Simulation summary

Q: What does DFT-r2SCAN give for Re4W5Ti (R-3m)?
A: The calculated energy gap is 0.00 eV.

Task: estimate the G0W0 with spin-orbit coupling result for andalusite-type Al2GeO5.
Answer: calculated energy gap 7.18 eV

Task: estimate the DFT-HSE06 result for Th3CrLu2O12 (P-42m).
Answer: calculated energy gap 3.41 eV

Task: estimate the DFT-HSE06 result for Hf2ZrN2 (R3m).
Answer: calculated energy gap 0.00 eV

Q: What does an optimally tuned hybrid with spin-orbit coupling give for HgAsP (R3m)?
A: The calculated energy gap is 0.91 eV.

Task: estimate the r²SCAN+U result for CrFeKCs3O8 (P3m1).
Answer: calculated energy gap 2.27 eV

Q: What does DFT-r2SCAN give for IrCoSb5As (C2/m)?
A: The calculated energy gap is 0.00 eV.

Task: estimate the r²SCAN+U result for Rh3Fe2LiO8 (R-3m).
Answer: calculated energy gap 1.15 eV

Q: What does DFT-HSE06 give for KTe2O6 (C2/m)?
A: The calculated energy gap is 2.51 eV.

Q: What does DFT-r2SCAN give for NaAgAs2Se4 (Pc)?
A: The calculated energy gap is 0.62 eV.

Q: What does DFT-r2SCAN give for pyrochlore Dy2Ge2O7 (remark: 4f levels left out)?
A: The calculated energy gap is 4.08 eV.

Q: What does DD-r²SCANH give for Al3BC (P63/mmc)?
A: The calculated energy gap is 1.09 eV.